Computed values

## Co(VO)₂(PO₄)₂·4H₂O (P1̄)
r2SCAN+U results
energy of formation: -1.82 eV per atom

## Lu₂EuSe₄ (Pnma)
r2SCAN+rVV10 results
energy above hull: 0.0 meV/atom
cohesive energy: 5.39 eV/atom
density: 7.53 g/cm³
lab value: density = 7.17 g/cm³ (CaFe2O4 type, X-ray density)

## ernstburkeite (C₂H₃₀MgO₁₈S₂)
r2SCAN + spin-orbit coupling results
r2SCAN gap with the coupling: 6.05 eV

## YbLiFr₂I₆ (Fm3̄m)
r2SCAN+rVV10 results
plasma frequency: 0.71 eV
rms Fermi velocity: 1.08 ×10⁵ m/s
resistivity times mean free path: 117 ×10⁻¹⁶ Ω m²
spin polarisation of current: -61 %